formula	symmetry	case	method	remark	orbital contribution to the transverse MR ratio (3-axis avg., B·λ = 100 T·nm) [%]	orbital contribution to the transverse MR ratio (3-axis avg., B·λ = 1000 T·nm) [%]	orbital contribution to the longitudinal magnetoresistance at Bλ = 100 T nm, averaged over x, y and z [%]	orbital contribution to the longitudinal magnetoresistance at Bλ = 1000 T nm, averaged over x, y and z [%]
LaAg3Al2	P6/mmm	r2SCAN structure	LAK + Boltzmann transport with a constant mean free path	not checked against measurements	2.1	53	1.0	19
CaAuIn	Pnma	r2SCAN structure, axes b < a < c	r2SCAN + Boltzmann transport with a constant mean free path	not checked against measurements	2.4	52	1.1	19
A15 Zr3Au	-	r2SCAN structure	r2SCAN + Boltzmann transport with a constant mean free path	not checked against measurements	1.9	49	0.80	10
NaCu4Sb2	R-3m	r2SCAN structure	LAK + Boltzmann transport with a constant mean free path	not checked against measurements	1.5	48	1.3	22
ScOs3B4	Cmcm	r2SCAN structure, axes a < c < b	r2SCAN+SOC + Boltzmann transport with a constant mean free path	not checked against measurements	0.58	30	0.18	5.1
C14 SrMg2	P63/mmc	r2SCAN structure	HSE06 + Boltzmann transport with a constant mean free path	not checked against measurements	5.6	100	2.3	26
ScRhSi2	Pnma	r2SCAN structure, axes b < a < c	r2SCAN+SOC + Boltzmann transport with a constant mean free path	not checked against measurements	3.5	81	1.3	19
Zr5Pb3	P63/mcm	r2SCAN structure	HSE06 + Boltzmann transport with a constant mean free path	not checked against measurements	1.9	55	0.90	19
TaRuTe4	Pmn2_1	r2SCAN structure, axes a < b < c	r2SCAN + Boltzmann transport with a constant mean free path	not checked against measurements; without dispersion, so weakly bound layers or chains may lie too far apart	2.9	93	1.4	23
beta1-Cu3Al	Fm-3m	r2SCAN structure	r2SCAN + Boltzmann transport with a constant mean free path	not checked against measurements; the lattice has imaginary phonons at 295 K in one or more functionals	0.70	17	0.24	7.5
La2IrIn8	P4/mmm	r2SCAN structure	HSE06 + Boltzmann transport with a constant mean free path	not checked against measurements	3.2	66	1.6	22
Sc2Os5B4	Pbam	r2SCAN structure, axes c < a < b	PBEsol + Boltzmann transport with a constant mean free path	not checked against measurements	0.79	41	0.22	7.9
rock-salt LaSb	Fm-3m	r2SCAN structure	LAK + Boltzmann transport with a constant mean free path	not checked against measurements; without dispersion, so weakly bound layers or chains may lie too far apart; its Fermi surface is small, so slight doping could change this greatly	8.4	270	0.86	3.5
Ca5Pd6Ge6	Im-3m	r2SCAN structure	r2SCAN + Boltzmann transport with a constant mean free path	not checked against measurements	2.6	58	1.4	14
YNi2Si2	I4/mmm	r2SCAN structure	r2SCAN + Boltzmann transport with a constant mean free path	not checked against measurements	0.84	22	0.41	9.9
La3TiSb5	P6_3/mcm	r2SCAN structure	r2SCAN+SOC + Boltzmann transport with a constant mean free path	not checked against measurements; without dispersion, so weakly bound layers or chains may lie too far apart	2.3	45	1.4	23